Computed values

Q: What does HSE06 hybrid DFT give for Heusler ScPt2Sn (r2SCAN structure) (remark: the lattice has imaginary phonons at 295 K in one or more functionals)?
A: The Fermi velocity averaged over the Fermi surface is 8.17 ×10⁵ m/s.

Task: estimate the LAK result for Au3In2 (space group P-3m1) (r2SCAN structure) (remark: the lattice has imaginary phonons at 295 K in one or more functionals).
Answer: Fermi velocity averaged over the Fermi surface 12.3 ×10⁵ m/s

Q: What does r2SCAN meta-GGA give for ZrMoSi (space group Pnma) (r2SCAN structure, axes b < a < c)?
A: The Fermi velocity averaged over the Fermi surface is 3.96 ×10⁵ m/s.

Q: What does HSE06 hybrid DFT give for Ca2Os3B5 (space group C2) (r2SCAN structure, axes b < c < a)?
A: The Fermi velocity averaged over the Fermi surface is 4.07 ×10⁵ m/s.

Q: What does r2SCAN meta-GGA give for La2 Sn1 Zn5 (space group Cmcm) (r2SCAN structure, axes a < c < b)?
A: The Fermi velocity averaged over the Fermi surface is 4.16 ×10⁵ m/s.

Q: What does LAK give for In2 Li1 Pt1 (space group Fm-3m) (r2SCAN structure)?
A: The Fermi velocity averaged over the Fermi surface is 13.2 ×10⁵ m/s.

Task: estimate the LAK result for As4 Ba1 Cu8 (space group I4/m) (r2SCAN structure).
Answer: Fermi velocity averaged over the Fermi surface 4.97 ×10⁵ m/s

Q: What does LAK give for LaZnGa (space group P63/mmc) (r2SCAN structure)?
A: The Fermi velocity averaged over the Fermi surface is 5.17 ×10⁵ m/s.